- non-polar orthorhombic (Pbcn) Hf0.5Zr0.5O2 with S on 1.56% of the anion sites, stress-free, one quasi-random Hf16Zr16O63S cell: r²SCAN+rVV10 CN_eff(Hf) 5.8, average bond length of Hf 2.082 Å, CN_eff(Zr) 5.7, average bond length of Zr 2.102 Å, CN_eff(O) 2.9, average bond length of O 2.090 Å
- tetragonal (P42/nmc) HfO2 with N on 1.56% of the anion sites and H on 1.56% of the anion sites, stress-free, Hf32O62NH cell: r²SCAN+rVV10 CN_eff(Hf) 6.7, average bond length of Hf 2.140 Å, CN_eff(O) 3.3, average bond length of O 2.141 Å, CN_eff(N) 3.8, average bond length of N 2.119 Å
- ferroelectric orthorhombic (Pca2_1) Hf0.5Zr0.5O2 with 3.12% uncompensated oxygen vacancies (per O site), εxx = εyy = -2% referred to the polar phase's (001) plane, this phase's own lowest-energy orientation, one SQS realization, Hf16Zr16O62: r²SCAN+rVV10 CN_eff(Hf) 6.7, average bond length of Hf 2.132 Å, CN_eff(Zr) 6.3, average bond length of Zr 2.140 Å, CN_eff(O) 3.4, average bond length of O 2.134 Å